Calculated properties

According to PBEsol on HSE06 geometries, substitutional Cr on the B site in boron nitride (F-43m, #216) (charge 0, spin 3/2, about C2v symmetry, nucleus: B with 4 N at 1.49 to 1.58 Å, 2.64 Å from the atom with the most spin, mean of 2 alike) has an isotropic ¹¹B hyperfine coupling constant of 3.29 MHz, an axial part b of the boron-11 hyperfine tensor (where A∥ = a + 2b) of 1.23 MHz, a ¹¹B nuclear quadrupole coupling eQV_zz/h of 0.32 MHz and a Voronoi spin population of the atom of 0.021 electrons.